Computed values

Compound; System; Functional; Average N-Ti bond length to the surface before the kick [angstrom]; q(N) of the kicked atom (Bader partitioning, before recoil) [e]; Mean Bader charge on the bonded Ti neighbors before the kick [e]
TiN(111), with a full layer of F in the places of the next N; recoil ejection of N from the surface, kick along the outward normal to the N atom, which has 6 N-Ti bonds to the surface and lies 2.45 Å below the highest atom, 0.93 nm² cell at 0 K; r²SCAN; 2.05; -1.86; 1.74